Computed values

clean TiN(100), reaction [C4H9S]* + Mo(CO)6 → [C4H9S]Mo(CO)5* + CO at a full inhibitor layer of butanethiol (bound by BuSH → C4H9S* + ½ H2; 5.6 per nm²), less one molecule per cell,, 1.78 nm² cell by rev-vdW-DF2//r2SCAN+rVV10 (remark: not checked against measurements; the reference layer relaxed to a lower form) → E(adsorbed products) − E(separated reactants) 1.64 eV, ΔE_r for non-interacting reactants going to non-interacting products 1.34 eV